Ni₄Pt₄Mn₃ (No. 71), (001) biaxial strain, ε = -0.75% by PBEsol (remark: not the ground state) => magnetic moment 1.04 μB per atom
PtNi₂Ti (No. 123), +3% biaxial strain parallel to (001), zero out-of-plane strain by PBEsol => computed band gap 0.00 eV
GaPbInF₆ (No. 149) by PET-MAD-S 1.6 (machine-learned potential) (remark: without LO-TO splitting) => highest zone-center phonon 499 cm⁻¹
aluminium telluride (No. 109) by GW (G₀W₀@r2SCAN) => computed band gap 2.94 eV; vs observed: Al2Te3 (phase not stated): band gap 2.5 eV
GaFe₅ (No. 123), with the lattice vectors of Fe₅Si by r2SCAN+rVV10 => magnetic moment 2.07 μB per atom
Cu₂Ni₂Co₃ (No. 160), at 3 GPa by r²SCAN => density of states within about 0.2 eV of the Fermi level 0.764 states/eV per atom, spin polarisation near the Fermi level -65.42 %, largest spin moment on one atom 1.894 μB
CuCaO₂ (No. 11), at 6 GPa by PBEsol+DMFT => largest lasting moment of a d shell in the paramagnet 0.845 μB, largest instantaneous moment of a d shell 0.935 μB
W₃Si₅C₈ (No. 156) by vdW-DF2 (remark: doubtful: it includes the strain energy of another functional's geometry) => formation energy 0.15 eV per atom
PbHgKCs (No. 40) by PBEsol (remark: doubtful) => mean electronic relative permittivity 16.54, long-wavelength refractive index (mean over directions) 4.067
H₆InGaN₂F₆ (No. 8), (001) biaxial strain, ε = +2% by mBJ (remark: doubtful) => hole mass (harmonic mean over directions) 5.518 m_e
Bi₂In₃Cu₂ (No. 12), with the lattice vectors of Cu₂In₃Sn₂ by optPBE-vdW => density of states within about 0.2 eV of the Fermi level 0.357 states/eV per atom
magnesium nitride chloride (No. 166) by GLLB-SC (remark: doubtful) => hole mass (harmonic mean over directions) 0.984 m_e
Ti2Nb2CoAl7 (Imm2) by SevenNet-l3i5 (machine-learned potential) (remark: without LO-TO splitting) => highest zone-center phonon 387 cm⁻¹
C₁₆H₄F₆P₂S₂ (No. 2) by HSE06+D3(BJ) => formation energy -0.30 eV per atom
tetragonal triuranium silicide, (100) biaxial strain, ε = +2.4% by optB88-vdW => density of states within about 0.2 eV of the Fermi level 2.346 states/eV per atom
Fe₂Y₃B₂N₃ (No. 139), alternating spin-up and spin-down (101) planes by HSE06 => largest spin moment on one atom 2.162 μB
AuCs₃Ge₄ (No. 59) by r²SCAN (remark: doubtful) => hole mass (harmonic mean over directions) 0.470 m_e
InGa₂AgSc₄ (No. 166) by r²SCAN => lattice constant a 4.832 Å, lattice constant c 23.81 Å, density 5.607 g/cm³, mean distance to the nearest neighbour 2.902 Å, shortest distance from Sc to its first shell of neighbours 2.876 Å, longest distance from Sc to its first shell of neighbours 3.503 Å
Ru₂CoY₂ (No. 71) by HSE12 => volume 19.8 Å³ per atom
Y₃C (No. 166) by SG4 => formation energy -0.17 eV per atom
SnKCs₂OF₅ (No. 107) by HSE06 => computed smallest direct gap 4.715 eV, shear modulus (Hill average) 15.92 GPa, Young's modulus (Hill average) 40.40 GPa, elastic constant C11 51.13 GPa, elastic constant C12 25.86 GPa, elastic constant C13 16.99 GPa
Co₃NiPt₂ (No. 12) by r²SCAN => formation energy -0.06 eV per atom
ScNi3Ga2 (P63/mmc), -3% uniaxial strain along [0001], other dimensions held by r²SCAN => mean distance to the nearest neighbour 2.456 Å, shortest distance from Sc to its first shell of neighbours 2.686 Å, longest distance from Sc to its first shell of neighbours 2.932 Å
Pb₅S₂Se₂Te (No. 12) by AM05 => computed smallest direct gap 0.542 eV
Pd₂La₃Ge₂ (No. 71) by PBEsol => volume 24.5 Å³ per atom
Cu₄Mg₄CdCa (No. 2) by HSE12s => computed band gap 0.00 eV
NiFeB₂ (No. 74) by PBEsol => volume 7.8 Å³ per atom
Ga₄Rh₂Mn (No. 123) by HSE06 => magnetic moment 0.00 μB per atom
Cr₂V₂C₃ (No. 12) by RPA@r2SCAN => formation energy -0.33 eV per atom
NbTlO₄ (No. 13), with the lattice vectors of InNbO₄ by HSE06 => mean distance to the nearest neighbour 1.931 Å, mean distance from the Tl site to its 6 nearest neighbours 2.211 Å
Mo₃Ti (No. 166), (11-20) biaxial strain, ε = +3% by optB88-vdW => computed band gap 0.00 eV
Hf₃B₂N (No. 164), under uniaxial strain of +2.4% in the [0001] direction, other dimensions fixed by AM05 => density of states within about 0.2 eV of the Fermi level 0.334 states/eV per atom